formula & system & method & remark & shortest interfacial F-Zr bond, adsorbate F to substrate Zr [angstrom] & shortest interfacial Cl-O bond, adsorbate Cl to substrate O [angstrom] & shortest hydrogen bond donated by surface O-H groups, H···F distance [angstrom] & largest change in Cl-F bond length on adsorption [angstrom] \\
\hline
hydroxylated monoclinic ZrO$_2$($\bar{1}$11) (4.5 bridging OH per nm²) with adsorbed ClF$_3$ & intact molecule, surface coverage 0.75 nm^-2 & r2SCAN+rVV10 & at best metastable, as a reacted form is lower in r2SCAN+rVV10 & 2.15 & 1.91 & 1.78 & 0.304 \\